Simulation summary

Within rev-vdW-DF2, an ordered monolayer of the phosphonic acid C8H19O3P (R-PO(OH)2 → RPO3H* + ½ H2, R = octyl) on bare (0001)-oriented ruthenium surface (surface density 3.97 molecules per nm², 1 in each cell) is found to have a tail gauche bond count of 0 per cell, a mean count of surface attachment bonds of 3 per molecule and a mean bond length between adsorbate O and surface Ru of 2.26 Å.
An ordered monolayer of the phosphonic acid C8H19O3P (R-PO(OH)2 → RPO3H* + ½ H2, R = octyl) on bare (111)-oriented silver surface (surface density 3.97 molecules per nm², 2 in each cell) was studied in rev-vdW-DF2, where its tail gauche bond count equals 0 per cell, its mean count of surface attachment bonds equals 3 per molecule and its mean bond length between adsorbate O and surface Ag equals 2.38 Å.